When MoNb2TiS8 (No. 44) (on the lattice of ZrNb2MoS8) is calculated with r²SCAN+D3(BJ), the mean nearest-neighbor separation is 2.452 Å and the average of the 6 shortest interatomic distances from the Ti site is 2.458 Å. We ran PBEsol on Al6NP4As (No. 156) and found that its θD^el is 460.7 K.